DFT results

formula, system, functional, remark, result
w-GaN:La with La at 8.33% of cation sites, "ε = +2% (biaxial), (0001) film, Ga₄₄La₄N₄₈ SQS supercell, collective wurtzite-to-wurtzite inversion via the layered-hexagonal geometry", DFT-LDA, not checked against measurements, polarization switching barrier 426.2 meV per formula unit; E_reversed − E_initial (dopants fixed in place) 1.3 meV per formula unit; spontaneous polarization P_s (half the switched charge along c) 120.5 μC/cm²
w-AlN:B with B at 4.17% of cation sites, "ε = +2% (biaxial), (0001) film, Al₄₆B₂N₄₈ SQS supercell, collective wurtzite-to-wurtzite inversion via the layered-hexagonal geometry", r2SCAN meta-GGA, not checked against measurements, polarization switching barrier 299.5 meV per formula unit; E_reversed − E_initial (dopants fixed in place) 0.0 meV per formula unit
polar Pca2₁ phase of HfO₂ with 6.25 cat.% Si, "(111) film with ε_xx = ε_yy = -2% in the film plane, one Hf₃₀Si₂O₆₄ SQS supercell, homogeneous reversal, former spacer layers carrying the polarization afterwards and former polar layers acting as spacers", r2SCAN meta-GGA, not checked against measurements; another path to the same state is lower, polarization switching barrier 19.4 meV per formula unit
polar Pca2₁ ZrO₂ containing Ca on 3.12% of cation sites together with compensating O-site vacancies on 1.56% of O sites, "-2% biaxially strained (001) film, disorder represented by a single Zr₃₁CaO₆₃ SQS, concerted polarization flip along the tetragonal pathway", r²SCAN+rVV10, not checked against measurements, polarization switching barrier 35.2 meV per formula unit; E_reversed − E_initial (dopants fixed in place) 18.4 meV per formula unit; spontaneous polarization P_s (half the switched charge along c) 54.5 μC/cm²
polar orthorhombic (Pca21) ZrO2 with Sc on 6.25% of the cation sites and compensating vacancies on 1.56% of the O sites, "(001) film at -1% biaxial strain, one quasi-random Zr30Sc2O63 cell, uniform polarization reversal through the tetragonal structure", r2SCAN meta-GGA, not checked against measurements, polarization switching barrier 31.8 meV per formula unit; E_reversed − E_initial (dopants fixed in place) 4.6 meV per formula unit; spontaneous polarization P_s (half the switched charge along c) 51.2 μC/cm²
"Al,F-codoped polar orthorhombic HfO₂ (Pca2₁) with Al on 6.25% of cation sites and F on 3.12% of anion sites", "stress-free, single Hf₃₀Al₂O₆₂F₂ special quasirandom structure, collective polarization reversal through the Pbcm intermediate with oxygen crossing the cation planes", HSE06 on r²SCAN+rVV10 geometries, not checked against measurements, polarization switching barrier 182.0 meV per formula unit
"Pca21-phase HfO₂ with Mo on 6.25% and vacancies on 3.12% of the cation sites, the vacancies compensating the dopant charge", "σ = 0, Hf₂₉Mo₂O₆₄ SQS (one configuration), lowest path found for P reversal of 32 f.u., no constraint on the path", DFT-LDA, not checked against measurements; the saddle is unconfirmed, polarization switching barrier 43.8 meV per formula unit
w-GaN:La with La at 4.17% of cation sites, "zero stress, single Ga₄₆La₂N₄₈ SQS, homogeneous polarization switching via the nonpolar h-BN-like phase", HSE06 on r²SCAN+rVV10 geometries, not checked against measurements, polarization switching barrier 467.9 meV per formula unit
polar Pca2₁ HfO₂ containing Sc on 12.5% of cation sites together with compensating O-site vacancies on 3.12% of O sites, "no applied stress, Hf₂₈Sc₄O₆₂ quasirandom supercell (one configuration), homogeneous reversal via polar-spacer layer interchange", r²SCAN+rVV10, not checked against measurements, polarization switching barrier 61.8 meV per formula unit; E_reversed − E_initial (dopants fixed in place) 27.6 meV per formula unit; spontaneous polarization P_s (half the switched charge along c) 44.9 μC/cm²
w-Al₀.₇₅Sc₀.₂₅N:Y with Y at 8.33% of cation sites, "(0001) film, ε_xx = ε_yy = +1%, single SQS cell (Al₃₂Sc₁₂Y₄N₄₈), lowest unconstrained switching pathway found, 48 f.u. switched", HSE06 on r²SCAN+rVV10 geometries, not checked against measurements, polarization switching barrier 56.6 meV per formula unit
polar Pca2₁ HfO₂ containing Cd on 9.38% of cation sites together with compensating O-site vacancies on 4.69% of O sites, "stress-free, single Hf₂₉Cd₃O₆₁ special quasirandom structure, collective polarization reversal through the Pbcm intermediate with oxygen crossing the cation planes", DFT (PBEsol), not checked against measurements; includes an atom's hop to another site, polarization switching barrier 167.0 meV per formula unit; E_reversed − E_initial (dopants fixed in place) 23.8 meV per formula unit; spontaneous polarization P_s (half the switched charge along c) 69.3 μC/cm²
"lithium- and zirconium-codoped wurtzite GaN, with 2.08% and 4.17% of cation sites occupied, respectively", "zero stress, single Ga₄₅Zr₂LiN₄₈ SQS, homogeneous polarization switching via the nonpolar h-BN-like phase", r²SCAN+rVV10, not checked against measurements, polarization switching barrier 411.5 meV per formula unit; E_reversed − E_initial (dopants fixed in place) -1.2 meV per formula unit; spontaneous polarization P_s (half the switched charge along c) 131.4 μC/cm²
polar orthorhombic (Pca21) ZrO₂ with Y on 12.5% of the cation sites and Mo on 6.25% of the cation sites, "stress-free, single Zr₂₆Y₄Mo₂O₆₄ special quasirandom structure, collective polarization reversal through the nonpolar tetragonal intermediate", DFT-LDA, not checked against measurements; probably an upper bound, polarization switching barrier 18.6 meV per formula unit
polar orthorhombic (Pca21) HfO₂ with Sc on 3.12% of the cation sites and Ta on 3.12% of the cation sites, "σ = 0, Hf₃₀ScTaO₆₄ SQS (one configuration), lowest path found for P reversal of 32 f.u., no constraint on the path", HSE06 on r²SCAN+rVV10 geometries, not checked against measurements, polarization switching barrier 68.5 meV per formula unit
"magnesium- and zirconium-codoped wurtzite AlN, with 16.7% and 16.7% of cation sites occupied, respectively", "σ = 0, Al₃₂Mg₈Zr₈N₄₈ SQS (one configuration), lowest path found for P reversal of 48 f.u., no constraint on the path", r2SCAN meta-GGA, not checked against measurements, polarization switching barrier 57.7 meV per formula unit
polar orthorhombic (Pca21) Hf0.5Zr0.5O2 with Ga on 6.25% of the cation sites and compensating vacancies on 1.56% of the O sites, "(111) film at +1% biaxial strain, one quasi-random Hf15Zr15Ga2O63 cell, uniform polarization reversal through the tetragonal structure", DFT-LDA, not checked against measurements; the tetragonal structure is distorted, polarization switching barrier 43.2 meV per formula unit; E_reversed − E_initial (dopants fixed in place) 36.5 meV per formula unit; spontaneous polarization P_s (half the switched charge along c) 46.3 μC/cm²
polar orthorhombic (Pca21) Hf0.5Zr0.5O2 with Gd on 3.12% of the cation sites and F on 1.56% of the anion sites, "stress-free, one quasi-random Zr16Hf15GdO63F cell, lowest unconstrained path found for polarization reversal in 32 formula units", DFT-LDA, not checked against measurements, polarization switching barrier 54.0 meV per formula unit
polar Pca2₁ phase of HfO₂ with 3.12 cat.% Ce, "no applied stress, Hf₃₁CeO₆₄ quasirandom supercell (one configuration), homogeneous reversal via polar-spacer layer interchange", DFT (PBEsol), not checked against measurements; another path to the same state is lower, polarization switching barrier 86.0 meV per formula unit
"ZrO₂, polar orthorhombic phase (Pca21)", "(001)-oriented film at +1% biaxial strain, lowest unconstrained polarization-switching path found for 32 formula units", HSE06 on r²SCAN+rVV10 geometries, not checked against measurements, polarization switching barrier 41.4 meV per formula unit
polar Pca2₁ HfO₂ containing Lu on 6.25% of cation sites together with compensating O-site vacancies on 1.56% of O sites, "stress-free, single Hf₃₀Lu₂O₆₃ special quasirandom structure, collective polarization reversal through the Pbcm intermediate with oxygen crossing the cation planes", r²SCAN+rVV10, not checked against measurements, polarization switching barrier 168.5 meV per formula unit; E_reversed − E_initial (dopants fixed in place) 2.5 meV per formula unit; spontaneous polarization P_s (half the switched charge along c) 67.3 μC/cm²
"calcium- and hafnium-codoped wurtzite GaN, with 12.5% and 12.5% of cation sites occupied, respectively", "σ = 0, Ga₃₆Ca₆Hf₆N₄₈ SQS (one configuration), lowest path found for P reversal of 48 f.u., no constraint on the path", HSE06 on r²SCAN+rVV10 geometries, not checked against measurements, polarization switching barrier 69.8 meV per formula unit
polar orthorhombic (Pca21) ZrO2 with Ti on 12.5% of the cation sites, "stress-free, one quasi-random Zr28Ti4O64 cell, uniform polarization reversal through the tetragonal structure", DFT-LDA, not checked against measurements, polarization switching barrier 41.4 meV per formula unit; E_reversed − E_initial (dopants fixed in place) 2.5 meV per formula unit; spontaneous polarization P_s (half the switched charge along c) 57.6 μC/cm²
polar orthorhombic (Pca21) ZrO2 with La on 3.12% of the cation sites and Nb on 3.12% of the cation sites, "stress-free, one quasi-random Zr30LaNbO64 cell, uniform polarization reversal through the tetragonal structure", r²SCAN+rVV10, not checked against measurements, polarization switching barrier 35.2 meV per formula unit; E_reversed − E_initial (dopants fixed in place) -4.3 meV per formula unit; spontaneous polarization P_s (half the switched charge along c) 52.6 μC/cm²
"zinc- and niobium-codoped wurtzite GaN, with 16.7% and 8.33% of cation sites occupied, respectively", "σ = 0, Ga₃₆Zn₈Nb₄N₄₈ SQS (one configuration), lowest path found for P reversal of 48 f.u., no constraint on the path", DFT-LDA, not checked against measurements, polarization switching barrier 105.7 meV per formula unit
"HfO₂:Ce in the polar orthorhombic phase at 12.5% cation substitution, the dopants filling adjacent (010) cation planes in turn", "zero stress, Hf₂₈Ce₄O₆₄ supercell, lowest-energy unconstrained polarization switching path found for 32 formula units", r²SCAN+rVV10, not checked against measurements, polarization switching barrier 50.9 meV per formula unit
wurtzite GaN with Mg on 16.7% of the cation sites and Hf on 16.7% of the cation sites, "stress-free, one quasi-random Ga32Mg8Hf8N48 cell, lowest unconstrained path found for polarization reversal in 48 formula units", DFT-LDA, not checked against measurements, polarization switching barrier 87.9 meV per formula unit
polar Pca2₁ HfO₂ containing Pb on 6.25% of cation sites together with compensating O-site vacancies on 3.12% of O sites, "no applied stress, Hf₃₀Pb₂O₆₂ quasirandom supercell (one configuration), homogeneous reversal via polar-spacer layer interchange", DFT (PBEsol), not checked against measurements, polarization switching barrier 77.0 meV per formula unit; E_reversed − E_initial (dopants fixed in place) 55.1 meV per formula unit; spontaneous polarization P_s (half the switched charge along c) 47.6 μC/cm²
polar Pca2₁ Hf₀.₅Zr₀.₅O₂ containing Gd on 6.25% of cation sites together with compensating O-site vacancies on 1.56% of O sites, "ε = -3% (biaxial), (001) film, Hf₁₅Zr₁₅Gd₂O₆₃ SQS supercell, uniform P reversal, oxygen moving across the cation planes via a Pbcm structure", HSE06 on r²SCAN+rVV10 geometries, not checked against measurements, polarization switching barrier 130.8 meV per formula unit
polar orthorhombic (Pca21) Hf0.5Zr0.5O2, "(111) film at -3% biaxial strain, one quasi-random Hf16Zr16O64 cell, lowest unconstrained path found for polarization reversal in 32 formula units", DFT-LDA, not checked against measurements; the path passes a structure below both polar states, polarization switching barrier 20.0 meV per formula unit
"zinc- and tantalum-codoped wurtzite GaN, with 8.33% and 4.17% of cation sites occupied, respectively", "zero stress, single Ga₄₂Zn₄Ta₂N₄₈ SQS, homogeneous polarization switching via the nonpolar h-BN-like phase", DFT (PBEsol), not checked against measurements, polarization switching barrier 394.3 meV per formula unit; E_reversed − E_initial (dopants fixed in place) 2.0 meV per formula unit; spontaneous polarization P_s (half the switched charge along c) 131.9 μC/cm²
"wurtzite AlN alloyed with La at 8.33% of cation sites, where La-containing and La-free basal cation planes alternate", "free of stress, Al₄₄La₄N₄₈ per cell, coherent 180° polarization switching through the hexagonal layered form", DFT (PBEsol), not checked against measurements, polarization switching barrier 272.9 meV per formula unit; E_reversed − E_initial (dopants fixed in place) 0.0 meV per formula unit; spontaneous polarization P_s (half the switched charge along c) 127.4 μC/cm²
polar orthorhombic (Pca21) HfO2 with Gd on 3.12% of the cation sites and Nb on 3.12% of the cation sites, "stress-free, one quasi-random Hf30GdNbO64 cell, uniform polarization reversal with oxygen crossing the cation planes, through Pbcm", r²SCAN+rVV10, not checked against measurements, polarization switching barrier 160.8 meV per formula unit; E_reversed − E_initial (dopants fixed in place) 0.5 meV per formula unit; spontaneous polarization P_s (half the switched charge along c) 67.8 μC/cm²